Formula & Symmetry & Functional & Remark & Wavenumber of the lowest-lying optical phonon at the Brillouin zone centre (negative if imaginary) [1/cm] \\
\hline
Ga5P3Sb2 & R3m & PET-MAD-S 1.6 (machine-learned potential) & - & 39.80 \\
cubic double perovskite AlNbO6Sr2 & - & DFT-HSE06 & doubtful: two programs disagree under PBEsol & 63.32 \\